Calculated properties

compound  symmetry  system  functional  remark  result  measured
NiPtCoRu  Pmm2  -  PBEsol  -  mass density 13.98 g/cm^3; average nearest-neighbor distance 2.527 Å; cell length a 2.625 Å; b 3.537 Å; length of lattice vector c 5.292 Å; average of the 12 shortest interatomic distances from the Ru site 2.566 Å  -
L10 MnNi  P4/mmm  -  PBE  -  mass density 7.774 g/cm^3; average nearest-neighbor distance 2.513 Å; cell length a 2.998 Å; length of lattice vector c 2.700 Å; average of the 12 shortest interatomic distances from the Ni site 2.625 Å  a = 2.6, c = 3.55 Å (L1_0, small primitive tetragonal cell)
PbCdSTe  R3m  -  r2SCAN  -  mass density 7.311 g/cm^3; average nearest-neighbor distance 2.918 Å; cell length a 4.245 Å; average of the 6 shortest interatomic distances from the Pb site 3.109 Å  -
ordered Hg0.5Mg0.5S0.75Se0.25  P3m1  -  r2SCAN  -  mass density 5.141 g/cm^3; average nearest-neighbor distance 2.515 Å; cell length a 4.158 Å; length of lattice vector c 13.48 Å; average of the 4 shortest interatomic distances from the Mg site 2.519 Å  -
ordered NbS1.5Se0.5  P3m1  -  PBE+D3(BJ)  -  mass density 5.162 g/cm^3; average nearest-neighbor distance 2.486 Å; cell length a 3.332 Å; length of lattice vector c 12.07 Å; average of the 6 shortest interatomic distances from the Nb site 2.498 Å  -
AuMg  P63/mmc  -  PBE  -  mass density 8.622 g/cm^3; average nearest-neighbor distance 2.769 Å; cell length a 4.243 Å; length of lattice vector c 5.468 Å; average of the 6 shortest interatomic distances from the Mg site 2.805 Å  -
BaInH3  Pm-3m  -  PBEsol  -  mass density 5.546 g/cm^3; average nearest-neighbor distance 2.297 Å; cell length a 4.243 Å; average of the 6 shortest interatomic distances from the In site 2.122 Å  -
Al5Rh  Amm2  -  PBEsol  -  mass density 4.358 g/cm^3; average nearest-neighbor distance 2.663 Å; cell length a 4.437 Å; b 2.958 Å; length of lattice vector c 13.81 Å; average of the 12 shortest interatomic distances from the Rh site 2.748 Å  -
AlBNSb  P-6m2  -  r²SCAN+D3(BJ)  -  mass density 3.622 g/cm^3; average nearest-neighbor distance 1.991 Å; cell length a 3.449 Å; length of lattice vector c 7.724 Å; average of the 3 shortest interatomic distances from the Sb site 1.991 Å  -
TaV2ZrSi8  C222  -  r2SCAN  -  mass density 5.873 g/cm^3; average nearest-neighbor distance 2.526 Å; cell length a 4.736 Å; b 8.581 Å; length of lattice vector c 8.330 Å; average of the 14 shortest interatomic distances from the V site 2.833 Å  -
Te  Pm-3m  biaxial ε∥ = +0.75%, (110) plane  PBEsol  -  mass density 6.731 g/cm^3; average nearest-neighbor distance 3.149 Å; distance from tellurium to the closest atom in its first coordination shell 3.149 Å; longest Te–neighbour distance in the first coordination sphere 3.175 Å; strain perpendicular to the (110) plane -0.897 %  unstrained Te (A8, P3121): density = 6.23 g/cm³ (X-ray)
Hf2BiKO6  P4/mmm  -  PBEsol  -  mass density 8.584 g/cm^3; average nearest-neighbor distance 2.196 Å; cell length a 4.073 Å; length of lattice vector c 8.174 Å; average of the 12 shortest interatomic distances from the Bi site 2.769 Å  -
Pb4Ge3Sn  R3m  -  PBE  -  mass density 6.885 g/cm^3; average nearest-neighbor distance 2.783 Å; cell length a 4.618 Å; length of lattice vector c 45.65 Å; average of the 4 shortest interatomic distances from the Pb site 2.862 Å  -
YGa2AlN4  I-4m2  -  PBEsol  -  mass density 6.026 g/cm^3; average nearest-neighbor distance 2.026 Å; cell length a 4.536 Å; length of lattice vector c 8.342 Å; average of the 6 shortest interatomic distances from the Ga site 2.195 Å  -
Pd3Na2Se4  Fddd  -  PBEsol  -  mass density 5.727 g/cm^3; average nearest-neighbor distance 2.594 Å; cell length a 6.556 Å; b 10.14 Å; length of lattice vector c 23.77 Å; average of the 17 shortest interatomic distances from the Na site 3.543 Å  -
CsKRuF6  F-43m  -  LDA  -  mass density 4.363 g/cm^3; average nearest-neighbor distance 2.147 Å; cell length a 8.384 Å; average of the 6 shortest interatomic distances from the Ru site 1.912 Å  -
ZnPbS2  P3m1  -  PBE  -  mass density 5.196 g/cm^3; average nearest-neighbor distance 2.485 Å; cell length a 3.947 Å; length of lattice vector c 7.974 Å; average of the 4 shortest interatomic distances from the Pb site 2.888 Å  -
HfTaC2  R-3m  -  PBEsol  -  mass density 13.76 g/cm^3; average nearest-neighbor distance 2.247 Å; cell length a 3.194 Å; length of lattice vector c 15.71 Å; average of the 6 shortest interatomic distances from the Hf site 2.291 Å  Ta0.5Hf0.5C (alloy, rock salt, Fm-3m): density = 13.6 g/cm³ (X-ray diffraction)
Ga2Ti2Ca  P4/nmm  -  PBEsol  -  mass density 4.510 g/cm^3; average nearest-neighbor distance 2.699 Å; cell length a 4.662 Å; length of lattice vector c 9.327 Å; mean distance between the Ga site and its first-shell neighbors 2.781 Å  -
VO2  Fm-3m  -  PBEsol  -  mass density 5.317 g/cm^3; average nearest-neighbor distance 2.034 Å; cell length a 4.697 Å; average of the 8 shortest interatomic distances from the V site 2.034 Å  VO2 (P21/c): density = 4.65 g/cm³
Nb5B6  Cmmm  -  r2SCAN  -  mass density 7.396 g/cm^3; average nearest-neighbor distance 2.099 Å; cell length a 3.155 Å; b 22.80 Å; length of lattice vector c 3.305 Å; mean distance between the Nb site and its first-shell neighbors 2.440 Å  -
Pt2CoFe  Fm-3m  -  PBEsol  not the ground state  mass density 15.73 g/cm^3; average nearest-neighbor distance 2.587 Å; cell length a 5.973 Å; average of the 8 shortest interatomic distances from the Pt site 2.587 Å  -
AlGa5N6  P3m1  -  PBEsol  -  mass density 5.672 g/cm^3; average nearest-neighbor distance 1.931 Å; cell length a 3.170 Å; length of lattice vector c 15.46 Å; average of the 4 shortest interatomic distances from the Ga site 1.944 Å  -
Al2InBAs4  P3m1  -  PBE  -  mass density 4.415 g/cm^3; average nearest-neighbor distance 2.371 Å; cell length a 3.958 Å; length of lattice vector c 13.29 Å; mean distance between the As site and its first-shell neighbors 2.434 Å  -
Al2RhTi  I4/mmm  -  PBE  -  mass density 5.727 g/cm^3; average nearest-neighbor distance 2.684 Å; cell length a 4.480 Å; length of lattice vector c 5.916 Å; average of the 14 shortest interatomic distances from the Rh site 2.861 Å  -
CoPd3  P63/mmc  -  r2SCAN  -  mass density 11.04 g/cm^3; average nearest-neighbor distance 2.679 Å; cell length a 5.421 Å; length of lattice vector c 4.468 Å; average of the 12 shortest interatomic distances from the Pd site 2.722 Å  -
Fe2P-type BaCl2  -  -  PBE+D3(BJ)  -  mass density 3.980 g/cm^3; average nearest-neighbor distance 3.142 Å; cell length a 8.066 Å; length of lattice vector c 4.626 Å; closest interatomic contact involving barium 3.046 Å  a = 8.113, c = 4.675 Å (hexagonal); BaCl2 (Pnma): density = 3.856 g/cm³ (297 K)
TaPO  P21/c  -  PBE  -  mass density 8.683 g/cm^3; average nearest-neighbor distance 2.181 Å; cell length a 5.951 Å; b 5.674 Å; length of lattice vector c 5.224 Å; cell angle beta (conventional cell) 98.73 degrees  -
PtCoFe2  Amm2  -  PBE  -  mass density 11.90 g/cm^3; average nearest-neighbor distance 2.543 Å; cell length a 7.236 Å; b 3.778 Å; length of lattice vector c 11.20 Å; average of the 12 shortest interatomic distances from the Pt site 2.648 Å  -
ordered In0.5Ga0.5AlS3  Cm  -  PBE  -  mass density 3.450 g/cm^3; average nearest-neighbor distance 2.330 Å; cell length a 16.04 Å; b 3.710 Å; length of lattice vector c 7.141 Å; cell angle beta (conventional cell) 102.5 degrees  -
HfLi2O3  Immm  -  PBEsol  -  mass density 6.863 g/cm^3; average nearest-neighbor distance 2.068 Å  HfLi2O3 (Cc): density = 6.54 g/cm³ (directly measured, not X-ray density)
ordered In0.25Ga0.75N  R3m  -  PBE  -  mass density 6.154 g/cm^3; average nearest-neighbor distance 1.982 Å; cell length a 3.302 Å; length of lattice vector c 32.57 Å; average of the 4 shortest interatomic distances from the N site 2.029 Å  -